DFT results

crystal; space group; case; functional; ionization potential (IP) [eV]
Ca2CdSb2; Pnma; (010) surface, 4.6 Å film; DFT-PBEsol; 4.1